{"formula": "(101) surface of α-cristobalite SiO2 with a single-silanol density of 4.9 nm⁻²", "case": "Cl atom (in Cl2HSi; bonded to Si; one of 2 alike) of the adsorbed product of the step O-H* + SiHCl3 → O-SiHCl2* + HCl, adsorbed at a surface density of 0.61 × 10¹⁴ per cm²", "xc": "r²SCAN ΔSCF on r²SCAN+rVV10 geometries", "remark": "its lab check passed, but had no case like this; the product may have lower forms", "Cl 2p3/2 core-electron binding energy (CEBE) from the adsorbate-free substrate's vacuum level on a scale anchored to one measured line [eV]": 206.47}
{"formula": "clean NiAl(110)", "case": "Cl atom (bonded to Al and 2 Ni of the surface) of reacted SnCl4 (split into Cl3Sn (on Al and Ni) and Cl (on Al and Ni)), adsorbed at a surface density of 1.08 × 10¹⁴ per cm²", "xc": "r²SCAN ΔSCF on r²SCAN+rVV10 geometries", "remark": "its lab check passed, but had no case like this; other products may be lower", "E_B(Cl 2p3/2) (E_F = 0, calibrated to one experimental line) [eV]": 198.87}
{"formula": "bare Al(111) surface", "case": "Cl atom (bonded to Al) of intact adsorbed AlCl3, adsorbed at a surface density of 0.91 × 10¹⁴ per cm²", "xc": "PBEsol ΔSCF on r²SCAN+rVV10 geometries", "remark": "its lab check passed, but had no case like this; a charge-transfer final state, so the main line may lie higher", "E_B(Cl 2p3/2) (E_F = 0, calibrated to one experimental line) [eV]": 198.99}
{"formula": "Ru(0001) surface with a 1/4 ML p(2×2) oxygen adlayer in hcp hollow sites", "case": "Cl atom (bonded to 3 Ru of the surface; one of 2 alike) of reacted GeCl4 (split into Cl2Ge (on O and Ru) and 2 × Cl (on Ru)), adsorbed at a surface density of 0.99 × 10¹⁴ per cm²", "xc": "r²SCAN ΔSCF on r²SCAN+rVV10 geometries", "remark": "its lab check passed, but had no case like this; other products may be lower", "E_B(Cl 2p3/2) (E_F = 0, calibrated to one experimental line) [eV]": 198.43}
{"formula": "monoclinic ZrO2(-111) hydroxylated to 4.5 bridged OH groups/nm²", "case": "Cl atom (in C3H7Cl2Si; bonded to Si, and to Zr of the surface; Cl-Si 2.20 Å, Cl-surface Zr 2.74 Å) of reacted Si(nPr)Cl3 (split into C3H7Cl2Si (on O and Zr) and Cl (on Zr)), adsorbed at a surface density of 0.75 × 10¹⁴ per cm²", "xc": "PBEsol ΔSCF on r²SCAN+rVV10 geometries", "remark": "its lab check passed, but had no case like this; other products may be lower", "Cl 2p3/2 core-electron binding energy (CEBE) from the adsorbate-free substrate's vacuum level on a scale anchored to one measured line [eV]": 204.35}
{"formula": "Ir(111) with one fcc-bound O atom per four top-layer Ir atoms (2×2 periodicity)", "case": "Cl atom (in Cl2Si; bonded to Si) of reacted Si2Cl6 (split into Cl2Si (on Ir and O), Cl3OSi (with O from the slab, on Ir) and Cl (on Ir)), adsorbed at a surface density of 0.98 × 10¹⁴ per cm²", "xc": "PBEsol ΔSCF on r²SCAN+rVV10 geometries", "remark": "its lab check passed, but had no case like this; other products may be lower", "E_B(Cl 2p3/2) (E_F = 0, calibrated to one experimental line) [eV]": 198.77}
{"formula": "clean Si-Co-Si trilayer-terminated CoSi2(111)", "case": "Cl atom (bonded to Si and Co of the surface) of reacted SiMeCl3 (split into CH3Cl2Si (on Co and Si) and Cl (on Co and Si)), adsorbed at a surface density of 0.91 × 10¹⁴ per cm²", "xc": "RPBE ΔSCF on r²SCAN+rVV10 geometries", "remark": "its lab check passed, but had no case like this; other products may be lower", "E_B(Cl 2p3/2) (E_F = 0, calibrated to one experimental line) [eV]": 198.88}
{"formula": "β-Si3N4(0001) with 6.0 NH2 and 6.0 NH per nm²", "case": "Cl atom (in Cl4H2NSi2; bonded to Si; Cl-Si 2.09 Å) of the adsorbed product of the step N-Si(SiCl3)Cl2* + NH3 → N-Si(SiCl3)Cl(NH2)* + HCl (earlier: Si2Cl6 binds at N-H and loses Cl as HCl; SiCl3 = trichlorosilyl), coverage 0.67 per nm²", "xc": "HSE06 ΔSCF on r²SCAN+rVV10 geometries", "remark": "its lab check passed, but had no case like this; the product may have lower forms", "Cl 2p3/2 core-electron binding energy (CEBE) from the adsorbate-free substrate's vacuum level on a scale anchored to one measured line [eV]": 203.76}
{"formula": "bare Mo(110) surface", "case": "Cl atom (bonded to 3 Mo of the surface) of reacted HCl (split into Cl (on Mo) and H (on Mo)), adsorbed at a surface density of 0.89 × 10¹⁴ per cm²", "xc": "RPBE ΔSCF on r²SCAN+rVV10 geometries", "remark": "other products may be lower", "E_B(Cl 2p3/2) (E_F = 0, calibrated to one experimental line) [eV]": 199.41}
{"formula": "hydroxylated anatase TiO2(001) slab with 4.7 terminally bound OH per nm² of surface", "case": "Cl atom (in Cl2HOTi; bonded to Ti; one of 2 alike) of the adsorbed product of the step O-TiCl3* + H2O → O-TiCl2(OH)* + HCl (earlier: TiCl4 binds at O-H and loses Cl as HCl), adsorbed at a surface density of 0.78 × 10¹⁴ per cm²", "xc": "PBEsol ΔSCF on r²SCAN+rVV10 geometries", "remark": "its lab check passed, but had no case like this; the real surface's full reconstruction is left out; the product may have lower forms", "Cl 2p3/2 core-electron binding energy (CEBE) from the adsorbate-free substrate's vacuum level on a scale anchored to one measured line [eV]": 204.10}
{"formula": "clean Ge(100)-p(2×2) surface with asymmetric dimers", "case": "Cl atom (in ClH2Si; bonded to Si) of reacted SiH2Cl2 (split into ClH2Si (on Ge) and Cl (on Ge)), adsorbed at a surface density of 0.78 × 10¹⁴ per cm²", "xc": "r²SCAN ΔSCF on r²SCAN+rVV10 geometries", "remark": "its lab check passed, but had no case like this; other products may be lower", "Cl 2p3/2 core-electron binding energy (CEBE) from the adsorbate-free substrate's vacuum level on a scale anchored to one measured line [eV]": 204.39}
{"formula": "bare Co(0001) surface", "case": "Cl atom (bonded to 3 Co of the surface) of reacted HCl (split into Cl (on Co) and H (on Co)), adsorbed at a surface density of 1.19 × 10¹⁴ per cm²", "xc": "PBEsol ΔSCF on r²SCAN+rVV10 geometries", "remark": "other products may be lower", "E_B(Cl 2p3/2) (E_F = 0, calibrated to one experimental line) [eV]": 198.74}
{"formula": "clean NiSi(010) surface (indexed in Pnma with b as the shortest axis)", "case": "Cl atom (bonded to B, and to Ni of the surface) of intact adsorbed BCl3, adsorbed at a surface density of 0.89 × 10¹⁴ per cm²", "xc": "PBEsol ΔSCF on r²SCAN+rVV10 geometries", "remark": "its lab check passed, but had no case like this; the thin slab distorts; the surface is metastable, as it has a lower form; at best metastable, as a reacted form is lower", "E_B(Cl 2p3/2) (E_F = 0, calibrated to one experimental line) [eV]": 199.29}
{"formula": "bare wurtzite ZnO(10-10)", "case": "Cl atom (bonded to 2 Zn of the surface) of the adsorbed product of the step MoO2Cl2 → MoO2Cl* + Cl*, coverage 0.75 per nm²", "xc": "PBEsol ΔSCF on r²SCAN+rVV10 geometries", "remark": "its lab check passed, but had no case like this; the product may have lower forms", "Cl 2p3/2 core-electron binding energy (CEBE) from the adsorbate-free substrate's vacuum level on a scale anchored to one measured line [eV]": 203.84}
{"formula": "clean amorphous InGaZnO4", "case": "Cl atom (bonded to Si) of intact adsorbed SiH2Cl2, adsorbed at a surface density of 0.86 × 10¹⁴ per cm²", "xc": "PBEsol ΔSCF on r²SCAN+rVV10 geometries", "remark": "its lab check passed, but had no case like this; one small patch, and a learned potential made the glass; at best metastable, as a reacted form is lower", "Cl 2p3/2 core-electron binding energy (CEBE) from the adsorbate-free substrate's vacuum level on a scale anchored to one measured line [eV]": 206.58}
{"formula": "hydroxylated α-Al2O3(0001) (15.3 bridging OH/nm²)", "case": "Cl atom (bonded to Zr; accepting an H bond from O; one of 4 alike) of intact adsorbed ZrCl4, adsorbed at a surface density of 0.73 × 10¹⁴ per cm²", "xc": "r²SCAN ΔSCF on r²SCAN+rVV10 geometries", "remark": "its lab check passed, but had no case like this", "Cl 2p3/2 core-electron binding energy (CEBE) from the adsorbate-free substrate's vacuum level on a scale anchored to one measured line [eV]": 202.09}